Within HSE06+D3, In2GaSiS3 in P-3m1 is found to have a computed Eg (direct) of 1.40 eV, a computed fundamental gap including spin–orbit effects of 1.41 eV, a mass density of 4.33 g cm⁻³ and a formation energy ΔEcp relative to the most competing phases of 36 meV atom⁻¹.